Computed values

PBEsol on r2SCAN+rVV10 geometries gives a free-standing (100) slab of tetragonal (P42/nmc) HfO₂ with 8 cation layers ((a, b, c) = (3.6, 3.6, 5.2) Å for indexing, 2:1 F-for-O exchange on both faces, 1 O replaced per face per 37 Å² cell) (remark: not checked against measurements; it may have no barrier to the lower form; only metastable) a surface energy (mean of both faces, relative to the crystal and free HF and H2O at 0 K) of 0.36 J/m^2, an E_rel w.r.t. bulk monoclinic P21/c, HF(g) and H₂O(g) at 0 K of 239.4 meV per cation and an absolute vacuum-level difference between the two surfaces of 0.60 eV. one-shot HSE06 on r2SCAN+rVV10 orbitals and geometries predicts that a free-standing (-101) film of 8 cation layers cut from monoclinic (P21/c) ZrO2 (with 1 × (O replaced by NH) on each face per 35 Å² cell) (remark: not checked against measurements) has a surface energy (mean of both faces, relative to the crystal and free NH3 and H2O at 0 K) of 1.80 J/m^2, an E_rel w.r.t. bulk monoclinic P21/c, NH₃(g) and H₂O(g) at 0 K of 498.1 meV per cation and an energy of reaction of the bare film with NH₃ to release H₂O, per O replaced by NH (exothermic if negative) of 0.966 eV. r2SCAN on r2SCAN+rVV10 geometries predicts that a free-standing Hf₀.₅Zr₀.₅O₂ slab (parent phase: monoclinic P21/c, orientation: (101), cation layers: 8) (plane-by-plane Hf/Zr ordering, uncovered surfaces) (remark: not checked against measurements) has a surface energy (mean of both faces) of 1.77 J/m^2, an E − E(bulk monoclinic P21/c) of 567.3 meV per cation and an absolute vacuum-level difference between the two surfaces of 0.01 eV.